Computed values

boron-doped diamond (C) with [B] = 10^18.8 cm⁻³ grown at 1700 °C / VASP (PBEsol) (remark: an upper limit) / log₁₀(compensating charge density/cm⁻³) 12
silicon alloyed with 35% germanium and grown at 500 °C with 10^20 gallium atoms per cubic centimeter / our DFT code (r2SCAN) (remark: an upper limit) / log₁₀(compensating charge density/cm⁻³) 12
tantalum-doped WSe2 with a dopant concentration of 10^20.7 cm⁻³, grown at 1000 °C and anion share 0.6 / VASP (PBEsol with hybrid band edges) (remark: an upper limit) / log₁₀(compensating charge density/cm⁻³) 12
4H-SiC crystal grown at 1200 °C (anion share 1) with Al incorporated at 10^17.6 cm⁻³ / HSE06 defect energies in mass action (remark: an upper limit) / log₁₀(compensating charge density/cm⁻³) 12
niobium-doped WS2 with a dopant concentration of 10^20.3 cm⁻³, grown at 1100 °C and anion share 0.76 / our DFT code (r2SCAN) (remark: an upper limit) / log₁₀(compensating charge density/cm⁻³) 12
MoS2, doped with 10^19.4 cm⁻³ Nb, grown at 1100 °C with anion share 0.9 / HSE06 defect energies with mass action (remark: an upper limit) / log₁₀(compensating charge density/cm⁻³) 12
SnS, doped with 10^18.5 cm⁻³ Na, grown at 280 °C with anion share 1 / VASP (PBEsol) (remark: an upper limit) / log₁₀(compensating charge density/cm⁻³) 12
antimony-doped MoTe2 with a dopant concentration of 10^15.8 cm⁻³, grown at 800 °C and anion share 0.4 / VASP (PBEsol) (remark: an upper limit) / log₁₀(compensating charge density/cm⁻³) 12
Si:Ga (N_Ga = 10^18.7 cm⁻³, T_growth = 450 °C) / VASP (PBEsol) (remark: an upper limit) / log₁₀(compensating charge density/cm⁻³) 12
cadmium-doped InSe with a dopant concentration of 10^15.2 cm⁻³, grown at 300 °C and anion share 1 / our DFT code (r2SCAN) (remark: an upper limit) / log₁₀(compensating charge density/cm⁻³) 12
CuAlO2 with Mg impurities at 10^20.7 cm⁻³, obtained under growth conditions of T = 1100 °C, anion share 0.55 and Cu share 1 / VASP (PBEsol with hybrid band edges) / log₁₀(compensating charge density/cm⁻³) 17.66 / base-10 logarithm of the equilibrium solubility in cm⁻³ 20.92 / solute supersaturation Δμ -0.113 eV
sodium-doped SnSe with a dopant concentration of 10^16.3 cm⁻³, grown at 300 °C and anion share 1 / VASP (PBEsol) (remark: an upper limit) / log₁₀(compensating charge density/cm⁻³) 12
Si with 39% Ge, doped with 10^19.33 cm⁻³ Ga, grown at 650 °C / HSE (25% exact exchange in Si, 33% in Ge) defect energies with mass action (remark: an upper limit) / log₁₀(compensating charge density/cm⁻³) 12
WS2 with 10% MoS2, doped with 10^20.55 cm⁻³ Nb, grown at 800 °C with anion share 0.85 and 10^−2 bar of hydrogen, annealed at 500 °C / HSE06 defect energies with mass action (remark: hydrogen from H2 or its compound with the anion, whichever gives it the lower chemical potential; an upper limit) / log₁₀(compensating charge density/cm⁻³) 12
Ge, doped with 10^19.75 cm⁻³ Ga, grown at 750 °C / our DFT code (r2SCAN) (remark: an upper limit) / log₁₀(compensating charge density/cm⁻³) 12
GaAs doped to 10^17.6 cm⁻³ with zinc, grown at 1000 °C in 10^−2 bar of hydrogen with the anion chemical potential a fraction 0.3 of the way from the anion-poor to the anion-rich limit, and subsequently annealed at 500 °C / our DFT code (r2SCAN) (remark: an upper limit) / log₁₀(compensating charge density/cm⁻³) 12